Crystal & Symmetry & Method & Result \\
\hline
SrPaNbO$_6$ (strontium protactinium niobium oxide) & P$\bar{3}$1c & r2SCAN meta-GGA & mean atomic volume 15.7 Å3/atom \\
intermetallic RuSn$_4$ & I4/mmm & r2SCAN meta-GGA & Ru 4d partial density of states at the Fermi level per eV per Ru atom 0.71; Sn 5s partial density of states at the Fermi level per eV per Sn atom 0.070; Sn 5p partial density of states at the Fermi level per eV per Sn atom 0.29 \\